First-principles data

Compound & Symmetry & System & Functional & Calculated bandgap energy [eV] \\
\hline
Ba$_3$IrC$_3$N$_3$ & P6$_3$/m & (0001) face, 11.4 Å thick film & HSE & 0.5 \\